First-principles data

transition-state theory on rev-vdW-DF2//r²SCAN+rVV10 gives the reaction O-Hf(NMe2)3* → O-Hf(NMe2)(NMeCH2)* + HNMe2 (hydrogen transfer between ligands; following O-H* + Hf(NMe2)4 → O-Hf(NMe2)3* + HNMe2; the grafted Hf is bonded to two O of the surface) on hydroxylated monoclinic HfO2(-111) surface with terminal and bridging OH densities of 2.3 and 2.3 nm⁻², respectively (1.31 nm² surface cell) (remark: not checked against measurements; the products lie above the transition state) a log k (base 10, s⁻¹), 100 °C of -6.7, a log k (base 10, s⁻¹), 200 °C of -2.6, a log k (base 10, s⁻¹), 300 °C of 0.0 and a log k (base 10, s⁻¹), 400 °C of 1.9.
r²SCAN+rVV10 predicts that Pb-doped, O-deficient tetragonal ZrO2 (P42/nmc) with Pb on 3.12% of cation sites and compensating vacancies on 1.56% of O sites (fully relaxed, single Zr31PbO63 SQS) has an effective coordination number of lead of 5.5, an average first-shell bond length of Pb of 2.382 Å, an effective coordination number of zirconium of 6.5, an average first-shell bond length of Zr of 2.150 Å, an effective coordination number of oxygen of 3.3 and an average first-shell bond length of O of 2.152 Å.